Computed values

PBEsol on HSE06 geometries gives Cl on C's site next to interstitial F in 4H-SiC (P63mc) (4H polytype, charge +1, spin 1/2, on the hexagonal site of C, about C1 symmetry, nucleus: Si with 3 C at 1.83 to 1.84 Å, 1 Cl at 2.55 Å and 1 Si at 2.63 Å, with the most spin) (remark: the isotropic part lacks core polarization) an isotropic hyperfine interaction with the ²⁹Si nucleus of -73.0 MHz and an anisotropic ²⁹Si hyperfine constant b (A∥ = a + 2b) of -35.9 MHz.
r2SCAN on HSE06 geometries gives Au(Si)-Ge(Si) in diamond cubic silicon (Fd-3m) (charge +1, spin 1, about Cs symmetry, nucleus: Si with 4 Si at 2.35 to 2.36 Å, 5.87 Å from the atom with the most spin) (remark: the ground state is unsure; the isotropic part lacks core polarization) an isotropic hyperfine interaction with the ²⁹Si nucleus of -8.22 MHz and an anisotropic ²⁹Si hyperfine constant b (A∥ = a + 2b) of -1.89 MHz.